## H-terminated Si(100)-(2×1) (one H per dimer atom), gain peak (mostly the symmetric C-H stretch of CH2 bonded to C and Si) in the infrared difference spectrum (after less before, reacting groups only, field normal to the surface, 20 cm-1 line width) of the step Si-H* + Si(nPr)Cl3 → Si-Si(nPr)Cl2* + HCl, slab model with a cell area of 1.2 nm²
r²SCAN+rVV10 results
remark: not checked against measurements; this method's intensities are noisy on Si and Ge, and weak ones by twofold or more; the product may have lower forms
infrared intensity gained (per cell, as that of one line of the same height): 9.5 km/mol

## α-cristobalite SiO2(101) with 4.9 single silanols per nm², gain peak (mostly the O-H stretch of weakly hydrogen-bonded OH bonded to Si) in the infrared difference spectrum (after less before, reacting groups only, field normal to the surface, 20 cm-1 line width) of the step O-HfCl3* + H2S → O-HfCl2(SH)* + HCl (earlier: HfCl4 binds at O-H and loses Cl as HCl), 1.6 nm² cell
r²SCAN+rVV10 results
remark: not checked against measurements; the product may have lower forms
infrared intensity gained (per cell, as that of one line of the same height): 220 km/mol

## NH2/NH-terminated β-Si3N4(0001) (6.0 NH2 nm⁻², 6.0 NH nm⁻²), gain peak (mostly the antisymmetric C-H stretch of CH3 bonded to C) in the infrared difference spectrum (after less before, reacting groups only, field normal to the surface, 20 cm-1 line width) of the step N-H* + Si(nPr)Cl3 → N-Si(nPr)Cl2* + HCl, slab model with a cell area of 1.5 nm²
r²SCAN+rVV10 results
remark: not checked against measurements; the product may have lower forms
infrared intensity gained (per cell, as that of one line of the same height): 25 km/mol

## H-terminated Ge(100)-(2×1) (one H per dimer atom), gain peak (mostly the antisymmetric C-H stretch of CH3 bonded to N; the higher in wavenumber of 2 such) in the infrared difference spectrum (after less before, reacting groups only, field normal to the surface, 20 cm-1 line width) of the step Ge-H* + Hf(NMe2)4 → Ge-Hf(NMe2)3* + HNMe2, slab model with a cell area of 1.3 nm²
r²SCAN+rVV10 results
remark: not checked against measurements; this method's intensities are noisy on Si and Ge, and weak ones by twofold or more; the product may have lower forms
infrared intensity gained (per cell, as that of one line of the same height): 7.8 km/mol

## clean monoclinic HfO2(-111) surface, gain peak (mostly the C-H stretch of CH3 bonded to N; the higher in wavenumber of 2 such) in the infrared difference spectrum (after less before, reacting groups only, field normal to the surface, 20 cm-1 line width) of the step SiMe3(NMe2) → SiMe3* + NMe2*, slab model with a cell area of 1.3 nm²
r²SCAN+rVV10 results
remark: not checked against measurements; the product may have lower forms
infrared intensity gained (per cell, as that of one line of the same height): 33 km/mol

## hydroxylated α-Al2O3(0001) with a bridging OH density of 15.3 nm⁻², gain peak (mostly the O-C stretch of CH3 bonded to O) in the infrared difference spectrum (after less before, reacting groups only, field normal to the surface, 20 cm-1 line width) of the step O-H* + Hf(MeCp)2Me(OMe) → O-Hf(MeCp)2(OMe)* + CH4, slab model with a cell area of 1.4 nm²
r²SCAN+rVV10 results
remark: not checked against measurements; the product may have lower forms
infrared intensity gained (per cell, as that of one line of the same height): 43 km/mol